[DFT (r2SCAN)] SrMnCoAs2 (I-4m2): incompressibility = 55 GPa